We ran PBEsol ΔSCF on r2SCAN+rVV10 geometries on a surface O atom (bonded to 2 Hf, and to Hf of the adsorbate; 0.5 Å below the adsorbate-free surface's top heavy atom; one of 2 alike) beside the adsorbed product of the step O-H* + (O)2Hf(NEtMe)2* → (O)3Hf(NEtMe)* + HNEtMe (earlier: Hf(NEtMe)4 binds at O-H and loses NEtMe as HNEtMe, then the grafted group loses NEtMe as HNEtMe to another O-H) on monoclinic HfO2(-111) hydroxylated to 2.3 bridged and 2.3 terminal OH groups/nm² (adsorbate coverage of 0.76 per nm²) (remark: its lab check passed, but had no case like this; the product may have lower forms) and found that its O 1s XPS binding energy referred to the vacuum level of the surface before adsorption and calibrated to a single measured peak is 535.65 eV and its XPS chemical shift of O 1s from the substrate component is 0.30 eV. We ran HSE06 ΔSCF on r2SCAN+rVV10 geometries on a surface O atom (bonded to Si, and to Hf of the adsorbate; 0.3 Å below the adsorbate-free surface's top heavy atom) beside the adsorbed product of the step O-Hf(NEtMe)3* → O-Hf(NEtMe)(NMeCHMe)* + HNEtMe (earlier: Hf(NEtMe)4 binds at O-H and loses NEtMe as HNEtMe) on silanol-terminated SiO2 (α-cristobalite, (101) face) with 4.9 single ≡Si–OH sites per nm² (adsorbate coverage of 0.61 per nm²) (remark: its lab check passed, but had no case like this; the product may have lower forms) and found that its O 1s XPS binding energy referred to the vacuum level of the surface before adsorption and calibrated to a single measured peak is 536.29 eV and its XPS chemical shift of O 1s from the substrate component is -1.66 eV.